Calculated properties

crystal, symmetry, system, method, result
GaAlNP, Pmm2, -, DFT-PBE, longest P bond length in the first coordination shell 2.318 Å
orthorhombic MnP, Pnma, -, DFT-PBE, longest P bond length in the first coordination shell 2.626 Å
GaAl5N3P3, Cm, biaxially strained by -1% in the (001) plane, DFT-PBEsol, longest P bond length in the first coordination shell 2.456 Å; ε_zz (z normal to the (001) plane) 0.812 %
Nb3AsP2, Cm, +2% biaxial strain in the (010) plane, DFT-r2SCAN, longest P bond length in the first coordination shell 2.598 Å; ε_zz (z normal to the (010) plane) -1.672 %